According to r²SCAN on HSE06 geometries, an In-on-Zr substitution (In_Zr) in monoclinic ZrO2 (charge +1, spin 1, about C1 symmetry, nucleus: Zr with 7 O at 2.08 to 2.21 Å, 3.75 Å from the atom with the most spin) (remark: a lower, rearranged state exists; the isotropic part lacks core polarization; in a test radical the isotropic part was over 25% off the all-electron value) has a b(⁹¹Zr) (axial hf coupling, A∥ = a + 2b) of -0.28 MHz.